First-principles data

Calculations on BiSb₃Ge₂O₁₀ (P1) with r²SCAN+D3(BJ) (remark: doubtful: it includes the strain energy of another functional's geometry) yield a Bi₂GeO₅–Sb₂GeO₅ mixing energy (Cmc21 endmembers as reference) of -3.507 meV/atom.